Simulation summary

formula & space group & system & theory & remark & result \\
\hline
amorphous mixed oxide of indium, gallium and zinc in the atomic proportions 1:2:1 & - & O atom (bonded to 2 In and 1 Ga; 2.96 Å from the defect) at an O vacancy with one H 3.9 Å away (charge -1; as H on metal; the missing O was bonded to 1 In, 2 Ga and 1 Zn; the metals nearest to the vacant site are Ga at 1.8 Å, In at 2.0 Å, In at 2.2 Å, Zn at 2.5 Å and In at 3.2 Å) & r2SCAN meta-GGA & not checked against measurements; a learned potential made the glass; the structure isn't a minimum in HSE06; metals trap two of the electrons, and in HSE06 such forms are almost never as stable as charge +1; without the cell's charged background, about 0.2 eV higher per unit of positive charge; with the core hole its sign may differ & initial-state O 1s binding energy relative to the average for oxygen in the defect-free film -0.21 eV; initial-state O 1s core-level binding energy shift relative to the same atom in the defect-free structure 0.18 eV \\
AlF3 & - & recoiling F atom, α-AlF3 structure, bonded to 2 Al, 176-atom cell at 0 K, kicked about 3° off the line of one of its bonds, towards that neighbour, 3° from pointing at a bonded neighbour, 124° from the c axis, on a line that passes 0.1 Å from the Al atom 1.8 Å ahead, one trajectory after a recoil of 56.3 eV & r²SCAN molecular dynamics & the pseudopotentials are a few % off in the closest collision & ΔE_pot at 2.83 fs (relative to the pristine crystal) 12.39 eV; ΔE_pot at 4.3 fs (relative to the pristine crystal) 33.86 eV; ΔE_pot at 6.13 fs (relative to the pristine crystal) 18.12 eV; ΔE_pot at 9.44 fs (relative to the pristine crystal) 24.22 eV; ΔE_pot at 13.42 fs (relative to the pristine crystal) 16.48 eV; ΔE_pot at 20.31 fs (relative to the pristine crystal) 22.27 eV \\
galena (PbS) & Fm-3m & point defect Sb(Pb) & HSE06 hybrid DFT & - & r_min(Sb–S), charge state q = +1 2.51 Å; Sb displacement from the ideal lattice site, charge state +1 0.27 Å \\
Re & P63/mmc & free-standing 1.9 nm thick (10-11) film, 18 atomic layers, both faces Re-terminated and cut 0.35 Å above the next layer, 300 K, current along [1-210] & PBEsol + non-self-consistent spin-orbit coupling on rescaled r²SCAN geometries & not checked against measurements & Sharvin conductance per unit width with EF shifted by -0.2 eV 20.5 G₀/nm; Sharvin conductance per unit width with EF shifted by -0.1 eV 20.4 G₀/nm; Sharvin conductance per unit width with EF shifted by +0.1 eV 20.7 G₀/nm; Sharvin conductance per unit width with EF shifted by +0.2 eV 21.4 G₀/nm \\
bare (0001)-oriented cobalt surface & - & surface Co atom (bonded to 9 Co, and to O of the adsorbate; 0.1 Å above the adsorbate-free surface's top heavy atom) beside the adsorbed product of the step OMe* → H2C=O* + H* (earlier: OMe is adsorbed alone), coverage 1.19 × 10¹⁴ cm⁻² & r²SCAN ΔSCF on r²SCAN+rVV10 geometries & the product may have lower forms; about the mean of a spin-split line & Co 2p3/2 binding energy shift relative to the substrate peak -0.01 eV; initial-state Co 2p3/2 chemical shift referenced to the substrate signal -0.07 eV; relaxation contribution to the Co 2p3/2 chemical shift with respect to the substrate peak 0.06 eV \\
single nitrogen vacancy near the interface of fully strained Al0.5Ga0.5N on (0001)-oriented GaN & - & 6.0 Å into the Al0.5Ga0.5N from interface 1, the Ga-face (0001) of GaN against Al0.5Ga0.5N, site bonded to 2 Al + 2 Ga & HISS & one site in one model; a metastable level in HSE06; the same calculation in HSE06 missed its lab check & trap energy ET − EV for the +3/+2 transition, with respect to the GaN valence band 1.21 eV; trap energy ET − EV for the +2/+1 transition, with respect to the GaN valence band 1.06 eV \\
gas-phase oxidative addition of SiHCl3 to RhCl(PF3) to form RhH(SiCl3)Cl(PF3) & - & - & ωB97M-V//ωB97X-D3(BJ) & this method missed its lab check on transition metals' reaction enthalpies & ΔH of reaction at 298 K -168.6 kJ mol⁻¹; reaction Gibbs energy ΔrG at 100 °C and 1 bar -101.3 kJ mol⁻¹; reaction Gibbs energy ΔrG at 200 °C and 1 bar -82.4 kJ mol⁻¹; reaction Gibbs energy ΔrG at 300 °C and 1 bar -63.7 kJ mol⁻¹; reaction Gibbs energy ΔrG at 400 °C and 1 bar -45.0 kJ mol⁻¹ \\
amorphous mixed oxide of indium, gallium and zinc in the atomic proportions 1:3:2 & - & O atom (bonded to 1 In, 1 Ga and 2 Zn; 2.78 Å from the defect) at interstitial H (charge -1; as H on metal; nearest metals Ga at 1.6 Å, Zn at 2.3 Å, Zn at 2.4 Å, Ga at 2.7 Å and Zn at 3.1 Å) & r2SCAN meta-GGA & such values missed their lab check; a learned potential made the glass; usually not the lowest form at this charge & ¹⁷O quadrupolar coupling constant C_Q -1.75 MHz; ηQ 0.85 \\
cubic GaP & F-43m & Ni_i at the P core of the perfect 60° dislocation, Burgers vector 1/2⟨110⟩, line along ⟨110⟩, glide plane (111), core structure: glide set, with a 5/7 ring and a single period, one defect per 15.4 Å of line & r2SCAN meta-GGA & this method missed its lab check in Si & dislocation binding energy of the defect with charge 0, positive if attractive 1.37 eV; dislocation binding energy of the defect with charge +1, positive if attractive 1.51 eV \\
(0001)-oriented α-Al2O3 with its surface hydroxylated to 15.3 bridging OH per nm² & - & C atom (in a molecule with no bond to the surface; bonded to 3 C and Ru; one of 2 alike) of intact adsorbed Ru(EtCp)2, coverage 0.73 × 10¹⁴ cm⁻² & r²SCAN on r²SCAN+rVV10 geometries & - & initial-state Bader charge of C (no core hole) -0.07 e; Bader charge of C with the core hole (hole charge included) -1.23 e; ΔN_Bader of the adsorbate (core-hole state minus ground state, overestimates charge transfer) 0.06 \\
monoclinic ZrO2 & P21/c & nearest-neighbor Si(Zr)–C(O) pair, charge +1, spin 1/2, on the O site with 4 Zr at a mean 2.21 Å, about C1 symmetry, nucleus: Si with 3 O at 1.64 to 1.67 Å and 1 C at 1.86 Å, part of the defect, 1.86 Å from the atom with the most spin & PBEsol on HSE06 geometries & this charge is never the stable one & Voronoi atomic spin population ρ 0.029 electrons \\
one Ti interstitial in organosilicate glass (SiCOH) with one CH3 per Si & - & charge q = +1, average of all cells & DD-PBE0 on r²SCAN geometries & not checked against measurements; the glass is a bond-switching model; a saddle is unconfirmed; an electronic state is unsure; a lower path may be missing & overall barrier to travel 10 Å from the most stable position 2.02 eV \\
Ga2O3 in non-crystalline form & - & one Ne atom, at one cell's bottleneck, in a ring of 5 Ga and 5 O atoms, centred 1.52 Å from the nearest atom of the undisturbed glass, closest contact Ne to O 2.22 Å & transition-state theory on r²SCAN+rVV10 & not checked against measurements; a learned potential made the glass; bonds of the glass change; uncertain by an order of magnitude or more; a real film may be far more permeable & common logarithm of that cell's permeation coefficient in mol/(m s Pa) for a dilute gas at 25 °C -53.5; common logarithm of that cell's permeation coefficient in mol/(m s Pa) for a dilute gas at 200 °C -39.0; common logarithm of that cell's permeation coefficient in mol/(m s Pa) for a dilute gas at 400 °C -31.6 \\
amorphous mixed oxide of indium, gallium and zinc in the atomic proportions 1:3:6 & - & O atom (bonded to 1 In, 1 Ga and 1 Zn at 1.79 to 2.10 Å), pristine, quenched model 7 & r²SCAN with semicore states & such values missed their lab check; a learned potential made the glass & ¹⁷O quadrupolar coupling constant C_Q 4.91 MHz \\
bare TiN(100) & - & adsorbed product of the step N2H4 → NHNH2* + H* (N2H4 dissociates at a bond to H), coverage 0.86 per nm² & r²SCAN on r²SCAN+rVV10 geometries & the program warned about the relaxation's electronic state; the product may have lower forms & Φ (with adsorbate) 2.98 eV \\
reaction Al(CH3)(Cp)* → Al(Cp)* + CH3* on Al/Ru-terminated RuAl(110) & - & - & rev-vdW-DF2 & - & Al-C bond length in the transition state (breaking bond) 2.51 Å; imaginary frequency of the transition state (magnitude, rigid slab) 155 cm^-1; transition-state net Bader charge of the adsorbate 0.14 e; ZPVE correction to the forward barrier height -0.02 eV \\